Relaxed structures from a DFT study of the etch step *InCl + Cl2(g) → *InCl-Cl + Cl (on 1 P), where Cl is shared with In (Cl2 splitting its Cl-Cl bond; once the site has reacted with 1 Cl2) on bare InP(110)

They can include metastable forms and reference structures, such as a clean host or a free molecule. Learned potentials proposed many of the starting structures, and made any amorphous part.

A slab (Cl4In30P30), relaxed in r2SCAN+rVV10 with the first 24 atoms held:
64
Lattice="12.4857 0 0 0 11.7716 0 0 0 25" pbc="T T F"
P 2.082 1.655 6
P 6.243 1.657 6.001
P 10.404 1.655 6
P 2.081 7.543 6.002
P 6.243 7.545 6.001
P 10.405 7.543 6.002
In 0 0.414 6.651
In 4.163 0.413 6.651
In 8.323 0.413 6.651
In 0 6.3 6.651
In 4.162 6.301 6.651
In 8.323 6.301 6.651
In 2.083 2.927 8.23
In 6.243 2.928 8.231
In 10.403 2.927 8.23
In 2.08 8.813 8.234
In 6.243 8.815 8.232
In 10.406 8.813 8.234
P 0 4.403 8.308
P 4.162 4.407 8.311
P 8.323 4.407 8.311
P 0 10.293 8.313
P 4.161 10.292 8.313
P 8.325 10.292 8.313
P 6.238 1.442 10.329
P 2.074 1.498 10.382
P 10.414 1.494 10.387
In 0.005 5.892 10.388
In 4.151 5.919 10.385
In 8.331 5.92 10.383
P 2.071 7.414 10.403
P 6.241 7.414 10.405
P 10.418 7.404 10.393
In 0.007 11.756 10.421
In 4.127 11.754 10.415
In 8.349 11.765 10.389
In 6.239 3.005 12.32
P 0.009 4.383 12.447
P 4.14 4.398 12.442
P 8.343 4.403 12.442
In 10.421 2.912 12.533
P 0.007 10.334 12.532
P 4.15 10.313 12.516
P 8.331 10.262 12.467
In 2.078 2.875 12.553
In 2.068 8.809 12.59
In 6.211 8.805 12.594
In 10.448 8.801 12.567
In 8.56 0.337 14.13
In 4.172 6.263 14.135
In 8.315 6.276 14.125
In 12.482 6.259 14.125
In 3.943 0.185 14.445
In 0.006 0.33 14.382
P 6.248 1.428 14.369
P 2.047 1.756 14.82
P 10.434 1.752 14.827
P 2.081 7.474 14.783
P 6.245 7.51 14.802
P 10.401 7.504 14.78
Cl 6.334 2.815 15.912
Cl 12.329 10.496 16.503
Cl 4.434 10.626 16.553
Cl 2.055 10.494 16.693

A slab (Cl4In30P30), relaxed in r2SCAN+rVV10 with the first 24 atoms held:
64
Lattice="12.4857 0 0 0 11.7716 0 0 0 25" pbc="T T F"
P 2.082 1.655 6
P 6.243 1.657 6.001
P 10.404 1.655 6
P 2.081 7.543 6.002
P 6.243 7.545 6.001
P 10.405 7.543 6.002
In 0 0.414 6.651
In 4.163 0.413 6.651
In 8.323 0.413 6.651
In 0 6.3 6.651
In 4.162 6.301 6.651
In 8.323 6.301 6.651
In 2.083 2.927 8.23
In 6.243 2.928 8.231
In 10.403 2.927 8.23
In 2.08 8.813 8.234
In 6.243 8.815 8.232
In 10.406 8.813 8.234
P 0 4.403 8.308
P 4.162 4.407 8.311
P 8.323 4.407 8.311
P 0 10.293 8.313
P 4.161 10.292 8.313
P 8.325 10.292 8.313
P 6.236 1.466 10.337
In 8.344 0.008 10.385
P 2.074 1.514 10.395
P 10.415 1.507 10.399
In 4.165 5.902 10.392
In 8.323 5.908 10.392
In 12.48 5.873 10.4
P 2.073 7.379 10.374
P 6.242 7.41 10.407
P 10.413 7.39 10.386
In 0.008 11.767 10.41
In 4.132 11.77 10.407
In 6.212 2.998 12.362
P 8.323 10.265 12.447
P 0.019 4.396 12.484
P 4.129 4.438 12.481
P 8.324 4.403 12.466
In 2.131 8.821 12.493
P 0.01 10.279 12.505
P 4.17 10.348 12.502
In 2.098 2.881 12.587
In 10.416 2.935 12.552
In 6.203 8.812 12.594
In 10.413 8.787 12.554
In 8.513 0.335 14.121
In 8.281 6.283 14.146
In 12.46 6.312 14.123
In 0.028 0.41 14.174
In 4.188 6.286 14.214
P 6.211 1.414 14.393
In 3.922 0.074 14.575
P 2.039 1.713 14.843
P 10.443 1.694 14.823
P 10.37 7.525 14.784
P 2.032 7.6 14.786
P 6.247 7.569 14.829
Cl 6.375 2.812 15.915
Cl 2.778 5.383 16.294
Cl 4.257 10.418 16.437
Cl 3.335 3.833 17.709

A slab (Cl4In30P30), relaxed in r2SCAN+rVV10 with the first 24 atoms held:
64
Lattice="12.4857 0 0 0 11.7716 0 0 0 25" pbc="T T F"
P 2.082 1.655 6
P 6.243 1.657 6.001
P 10.404 1.655 6
P 2.081 7.543 6.002
P 6.243 7.545 6.001
P 10.405 7.543 6.002
In 0 0.414 6.651
In 4.163 0.413 6.651
In 8.323 0.413 6.651
In 0 6.3 6.651
In 4.162 6.301 6.651
In 8.323 6.301 6.651
In 2.083 2.927 8.23
In 6.243 2.928 8.231
In 10.403 2.927 8.23
In 2.08 8.813 8.234
In 6.243 8.815 8.232
In 10.406 8.813 8.234
P 0 4.403 8.308
P 4.162 4.407 8.311
P 8.323 4.407 8.311
P 0 10.293 8.313
P 4.161 10.292 8.313
P 8.325 10.292 8.313
P 6.238 1.456 10.331
In 8.345 -0.001 10.39
P 2.076 1.497 10.387
P 10.412 1.503 10.389
In 0.011 5.884 10.397
In 4.148 5.907 10.397
In 8.325 5.924 10.379
P 2.073 7.408 10.402
P 6.236 7.412 10.409
P 10.421 7.396 10.389
In 0.001 11.765 10.4
In 4.137 11.757 10.413
In 6.23 3.004 12.338
P 8.331 4.415 12.44
In 10.406 2.941 12.527
P 0.015 4.394 12.48
P 4.133 4.411 12.489
P 0.013 10.301 12.484
P 4.163 10.334 12.503
P 8.329 10.269 12.464
In 2.079 2.879 12.552
In 2.108 8.814 12.581
In 6.206 8.812 12.601
In 10.429 8.793 12.56
In 8.533 0.348 14.132
In 0.018 6.297 14.145
In 8.318 6.283 14.129
In 12.463 0.394 14.181
In 4.172 6.304 14.176
P 6.234 1.438 14.375
In 3.982 0.067 14.564
P 10.44 1.749 14.811
P 2.086 7.543 14.809
P 6.263 7.528 14.815
P 10.405 7.518 14.78
P 2.081 1.7 14.853
Cl 6.357 2.828 15.912
Cl 4.498 10.47 16.434
Cl 0.963 11.303 16.457
Cl 0.125 9.719 17.601

A slab (Cl4In30P30), relaxed in r2SCAN+rVV10 with the first 24 atoms held:
64
Lattice="12.4857 0 0 0 11.7716 0 0 0 25" pbc="T T F"
P 2.082 1.655 6
P 6.243 1.657 6.001
P 10.404 1.655 6
P 2.081 7.543 6.002
P 6.243 7.545 6.001
P 10.405 7.543 6.002
In 0 0.414 6.651
In 4.163 0.413 6.651
In 8.323 0.413 6.651
In 0 6.3 6.651
In 4.162 6.301 6.651
In 8.323 6.301 6.651
In 2.083 2.927 8.23
In 6.243 2.928 8.231
In 10.403 2.927 8.23
In 2.08 8.813 8.234
In 6.243 8.815 8.232
In 10.406 8.813 8.234
P 0 4.403 8.308
P 4.162 4.407 8.311
P 8.323 4.407 8.311
P 0 10.293 8.313
P 4.161 10.292 8.313
P 8.325 10.292 8.313
In 4.16 0.001 10.411
In 8.338 0.019 10.377
In 12.47 0.022 10.375
P 2.083 1.497 10.372
P 6.239 1.496 10.372
P 10.404 1.529 10.408
In 0.009 5.871 10.408
In 4.163 5.885 10.43
In 8.316 5.874 10.411
P 10.406 7.346 10.352
P 2.082 7.382 10.379
P 6.243 7.384 10.38
In 2.143 3.043 12.409
In 6.183 3.041 12.407
P 0.001 10.208 12.373
P 8.322 10.209 12.375
P 0.005 4.421 12.528
P 8.32 4.42 12.529
In 10.403 8.726 12.505
P 4.16 10.31 12.484
In 10.407 2.948 12.568
P 4.163 4.546 12.598
In 2.13 8.745 12.565
In 6.192 8.747 12.567
In 8.537 0.229 14.066
In 12.291 0.226 14.066
In 0.043 6.343 14.198
In 8.277 6.342 14.199
P 2.04 1.392 14.414
P 6.294 1.387 14.408
In 4.16 6.219 14.649
In 4.166 11.69 14.615
P 10.413 1.645 14.843
P 2.056 7.647 14.821
P 6.264 7.645 14.822
P 10.403 7.553 14.77
Cl 1.725 2.567 16.065
Cl 6.599 2.57 16.055
Cl 4.159 4.898 16.632
Cl 4.163 10.57 16.672
